Computed values

According to r2SCAN meta-GGA, an O atom (bonded to 2 In and 1 Zn; 3.94 Å from the defect) at an O vacancy (charge 0; the missing O was bonded to 3 In and 1 Zn; nearest metals In at 1.5 Å, In at 2.0 Å, Zn at 2.8 Å, In at 2.8 Å and In at 3.3 Å) in amorphous InGaZnO4 of low density (5.24 g/cm³) (remark: not checked against measurements; a learned potential made the glass; with the core hole its sign may differ) has an O 1s XPS binding energy shift (initial-state approximation) referenced to the mean of all O sites in the defect-free film of -0.41 eV and an initial-state oxygen 1s core-electron binding energy minus that of the same atom without the defect of 0.03 eV.